Computed values

monoclinic C2Sc (C2/c) / PET-OMat-S (machine-learned potential) / cell volume per atom: 11.7 Å³/atom